DFT results

formula & symmetry & case & functional & deformation potential E$_{def}$ of the valence band [eV] \\
\hline
LiMg$_{2}$InTe$_{4}$ & I-42m & - & strained cells' levels (r2SCAN, without spin-orbit coupling) & 1.1 \\
Ga$_{4}$SnSb$_{2}$Te & I-42m & - & strained cells' levels (r2SCAN, without spin-orbit coupling) & 1.9 \\
NaInSn2 & P212121 & - & strained cells' levels (r2SCAN, without spin-orbit coupling) & 1.5 \\
LaCuTeS & P2$_{1}$/c & - & strained cells' levels (r2SCAN, without spin-orbit coupling) & 0.7 \\
AgMg$_{2}$GaSe$_{4}$ & I-42m & - & strained cells' levels (r2SCAN, without spin-orbit coupling) & 0.7 \\
CdIn2SnP4 & I-42m & temperature: 300, bands: hse06, carriers: holes, doping: 19 & strained cells' levels (r2SCAN, without spin-orbit coupling) & 1.6 \\
Na3BP2 & P21/c & - & strained cells' levels (r2SCAN, without spin-orbit coupling) & 1.4 \\
MgZn$_{2}$O$_{3}$ & Cmc2$_{1}$ & - & strained cells' levels (r2SCAN, without spin-orbit coupling) & 0.8 \\
Ba$_{2}$ZnSb$_{2}$ & Ibam & - & strained cells' levels (r2SCAN, without spin-orbit coupling) & 1.7 \\
SrP & P-62m & - & strained cells' levels (r2SCAN, without spin-orbit coupling) & 2.7 \\
Al$_{2}$SnTe & I-42d & - & strained cells' levels (r2SCAN, without spin-orbit coupling) & 1.4 \\
HgZn3Se4 & Pmn21 & - & strained cells' levels (r2SCAN, without spin-orbit coupling) & 2.2 \\